Calculated properties

SnSSe/SnSe2 heterobilayer (SnSSe on top, ordered S-Sn-Se from the bottom) under interlayer sliding from AbC AbC to AbC BcA stacking, sites lettered from the bottom, anions in capitals, strained to a common lattice by LDA (remark: not checked against measurements; the LDA lacks long-range dispersion) -> interlayer binding energy, AbC AbC stacking 13.10 meV/Å^2
hexagonal La2O3, hydrogen-hafnium pair (H(i)–Hf(La)), charge -1, spin 1/2, about Cs symmetry, nucleus: La with 7 O at 2.34 to 2.76 Å, 3.75 Å from the atom with the most spin by DD-PBE0 on HSE06 geometries (remark: hardly checked against measurements for such a metal; a lower, rearranged state exists; the cell is far too small for this state; the orbital term is left out, and may be large; the isotropic part lacks core polarization) -> ¹³⁹La Fermi contact hyperfine coupling 17.3 MHz, lanthanum-139 axial hyperfine parameter b (with A∥ = a + 2b) 5.64 MHz
In_As near the HfO2/InAs(001) interface with In termination of the InAs, 1.1 Å into the InAs from interface 2, the lower cation-terminated (001) face of InAs against HfO2, at a site bonded to 4 In, Fermi level at the VBM of InAs, against tetragonal In and grey As by HISS (remark: one site in one model; includes a wider rearrangement of the stack; its depth differs with its charge; a hybrid's energy for a metal is a doubtful reference; not checked against measurements) -> formation energy of the +1 charge state 1.73 eV
α-quartz SiO2 (P3221), Cd on Si's site, charge +2, spin 2, about C2 symmetry, nucleus: Cd with 4 O at 2.12 to 2.13 Å, part of the defect, 2.12 Å from the atom with the most spin by HSE06 (remark: a lower, rearranged state exists; the ground state is unsure; the isotropic part lacks core polarization) -> cadmium-111 principal hyperfine constant smallest in magnitude 110 MHz, intermediate-magnitude principal value of the ¹¹¹Cd hyperfine tensor 115 MHz, largest-magnitude principal value of the ¹¹¹Cd hyperfine tensor 121 MHz